Crystal; Space group; Case; Method; Remark; Result; experiment
AuCs3O3; P-1, no. 2; -; HSE06; -; total magnetic moment per atom 0.00 Bohr magnetons per atom; -
FO3V2; Imma, no. 74; -; r2SCAN+U; -; "density 4.45 g/cm³; ΔE vs. competing phases -2 meV atom⁻¹"; FO3V2 (rutile, P42/mnm): density = 4.57 g/cm³ (X-ray density, X-ray cell)
B2O6RbSb; Cc, no. 9; -; PBE; -; enthalpy of formation -2.01 eV atom⁻¹; -
CsGdGeS4; P21, no. 4; -; r2SCAN+rVV10; -; total magnetic moment per atom 0.00 Bohr magnetons per atom; -
BaLaMgO6Ru; Pc, no. 7; -; r²SCAN; -; total magnetic moment per atom 0.00 Bohr magnetons per atom; -
Al3As4In2Sb; C2, no. 5; -; r2SCAN+rVV10; -; atomic volume 25.8 Å3/atom; -
Cl8MnNa6; Fm-3m, no. 225; -; r2SCAN+U; -; "density 2.27 g/cm³; ΔE vs. competing phases -3 meV atom⁻¹"; -
defect pyrochlore O3PbRe; -; -; r²SCAN; -; total magnetic moment per atom 0.00 Bohr magnetons per atom; -
F4HgPb; I41/amd, no. 141; -; r2SCAN+rVV10; -; enthalpy of formation -2.12 eV atom⁻¹; -
Ba2HfMoO6; P4/mmm, no. 123; -; r2SCAN+U; -; "modulus of rigidity (G) 101 GPa; tensile modulus 254 GPa"; -
AlCu2GaS4; I-4, no. 82; -; r2SCANh; -; atomic volume 18.5 Å3/atom; -
CaDyO6V2; P-1, no. 2; -; r2SCAN+U; "4f moments left out; the magnetic order is undecided"; total magnetic moment per atom 0.00 Bohr magnetons per atom; -
NiSbV; F-43m, no. 216; -; r²SCAN; -; "maximum local moment m_max 1.91 Bohr magnetons; saturation magnetisation μ_0M_s 0.46 T; magnitude of the spin polarisation P at the Fermi energy 100 %; ferromagnetic stabilization energy relative to the lowest competing magnetic order 41 meV per magnetic atom"; -
Bi2O5Tc; C2/c, no. 15; -; HSE06; -; enthalpy of formation -1.28 eV atom⁻¹; -
FGdO2Yb; P-3m1, no. 164; -; r²SCAN; -; theoretical band gap 0.28 eV; -
Ca2O7V3; P1, no. 1; -; r2SCAN+U; -; enthalpy of formation -2.70 eV atom⁻¹; -
LaTe; Pm-3m; -; r2SCAN+rVV10; -; "maximum local moment m_max 0.39 Bohr magnetons; saturation magnetisation μ_0M_s 0.14 T; magnitude of the spin polarisation P at the Fermi energy 1 %; ferromagnetic stabilization energy relative to the lowest competing magnetic order 5 meV per magnetic atom"; -
GeHfO4; I41/amd, no. 141; -; PBE; -; theoretical band gap 4.06 eV; -
CaBeSiO4; I-4; -; r²SCAN; -; "density 2.92 g/cm³; ΔE vs. competing phases 25 meV atom⁻¹; E_coh 6.31 eV atom⁻¹"; -
BrHgI; Cmc21, no. 36; scheme: MBD-FI, parts: molecules; PBE+MBD-FI; -; "PBE+MBD-FI volume per atom 39.14 Å3/atom; E_latt (PBE+MBD-FI) 62.1 kJ/mol"; -
N2SrTi; R-3m, no. 166; -; r²SCAN; -; total magnetic moment per atom 0.00 Bohr magnetons per atom; -
MnO3Pt; Pnma, no. 62; -; r2SCAN+rVV10; -; "maximum local moment m_max 3.99 Bohr magnetons; saturation magnetisation μ_0M_s 0.00 T; ferromagnetic stabilization energy relative to the lowest competing magnetic order -43 meV per magnetic atom"; -
Cs2P2Pt; Cmcm, no. 63; -; PBE; -; enthalpy of formation -0.31 eV atom⁻¹; -
CaO4V2; P21/m, no. 11; -; r²SCAN; -; enthalpy of formation -2.86 eV atom⁻¹; -